Sr2AgHgBi2 (space group P3m1, #156), 2 + 2 superlattice | HSE | theoretical bandgap energy 0.00 eV
Ta3Fe (space group Cmcm, #63) | HSE | ΔH_f 0.28 eV atom⁻¹
AgLaPt2Al2 (space group P-3m1, #164) | HSE | electronic density of states near the Fermi level (within about 0.4 eV) 0.408 states/eV per atom
MoFe3 (space group Cmcm, #63) | RPA@PBEsol (remark: doubtful: it includes the strain energy of another functional's geometry) | ΔH_f 0.09 eV atom⁻¹
NiPtAl4 (space group P4/mmm, #123), 1 + 1 superlattice | HSE | theoretical bandgap energy 0.00 eV
Mo2Fe3Co2Ni3 (space group Pm), 1 + 1 superlattice | r²SCAN (remark: doubtful) | electronic density of states near the Fermi level (within about 0.4 eV) 0.695 states/eV per atom | spin polarization near E_F -50.83 % | maximum local spin moment 2.872 Bohr magnetons
Te2Se, sheet, two layers, parallel, Te over Se | r2SCAN+rVV10 (remark: doubtful) | EA 5.38 eV
HfIrSi (space group Pnma) | r²SCAN | ΔH_f -1.16 eV atom⁻¹
MnCuCo4Sn2 (space group P4/mmm, #123), 1 + 1 superlattice | r²SCAN (remark: doubtful: it relaxed to a cell whose proportions differ from the given one's by over 8%) | compression modulus 147 GPa
Er2BiSe (space group R-3m, #166) | r²SCAN (remark: doubtful: the cells may be in different spin or electronic states, so their differences needn't come from the stated change) | net spin moment 1.34 μ_B/atom
WSTe, sheet, two layers, turned 180°, S over Te | rev-vdW-DF2 (remark: doubtful) | EA 3.27 eV
wurtzite InP | GGA-PBEsol | stiffness matrix element C44 26.50 GPa | Poisson's ratio (Hill) 0.293 | Vickers hardness predicted by an empirical model 4.827 GPa | polycrystalline longitudinal elastic wave velocity v_l 4.787 km/s | polycrystalline transverse sound velocity 2.589 km/s | Debye temperature Θ_D from the average sound velocity 292.7 K; vs measured: InP (F-43m): Poisson's ratio = 0.36; InP (sphalerite, F-43m): Vickers hardness = 435 kgf/mm² (square pyramid, H50 load); InP (zincblende, F-43m): longitudinal speed of sound = 5.13 km/s (300 K), transverse speed of sound = 3.103 km/s (300 K, one of two shear modes), Debye temperature = 321 K (300 K)